DFT results

Compound & Symmetry & Method & Result \\
\hline
La$_{3}$Ru$_{2}$Cu$_{4}$ & C2/m, no. 12 & r2SCAN meta-GGA & Bader partial charge averaged over La sites 1.44 e; Bader partial charge averaged over Ru sites -1.11 e; Bader partial charge averaged over Cu sites -0.53 e \\
C5H6N2O2S & P-1 & r2SCAN+rVV10 & occupation n_2p per N atom 3.4; N 2p-band center vs. VBM (occupied states) -6.12 eV; occupation n_3p per S atom 4.3; S 3p-band center vs. VBM (occupied states) -1.45 eV \\
NaHgPS$_{4}$ & I$\bar{4}$, no. 82 & r2SCAN with spin–orbit coupling & valence-band spin splitting 9 meV; k-linear spin-splitting coefficient of the valence band 0.12 eV Å; CB spin splitting 0.00 meV \\
C$_{4}$H$_{4}$ON$_{2}$S & P$\bar{1}$, no. 2 & r2SCAN+rVV10 & hull distance 139 meV per atom; cohesive energy of the solid 4.89 eV per atom; density ρ 1.70 g/cc \\
Ag$_{7}$In$_{2}$Ga$_{2}$ & C2/m, no. 12 & r2SCAN meta-GGA & principal EFG component V$_{zz}$ at the In site 10.8 ×10²¹ V/m²; EFG asymmetry (In) 0.35; magnitude of the In quadrupole coupling constant 201 MHz; highest ν$_{NQR}$(In) 33.1 MHz; principal EFG component V$_{zz}$ at the Ga site -4.97 ×10²¹ V/m²; EFG asymmetry (Ga) 0.22 \\
AlSb$_{2}$Se$_{2}$Cl$_{4}$ & P$\bar{1}$, no. 2 & HSE06 hybrid DFT & calculated lowest direct bandgap 1.83 eV; calculated band gap with SOC 1.61 eV; calculated minimum direct band gap with spin-orbit coupling 1.70 eV \\
HfPt$_{2}$Ag & P4/mmm, no. 123 & r2SCAN meta-GGA & total DOS at the Fermi energy calculated with SOC 0.25 per eV per atom \\
LaNi$_{3}$Ge$_{2}$ & P6$_{3}$/mmc, no. 194 & r2SCAN meta-GGA & unscreened Drude plasma frequency ħω_p 4.63 eV; lowest of the three principal unscreened plasma energies 3.65 eV; lowest plasmon frequency 14.84 eV; −Re(ε)/Im(ε) at a wavelength of 633 nm 0.05; total solar absorptance of an opaque surface 43 %; luminous transmittance of a 10 nm thick film 32 % \\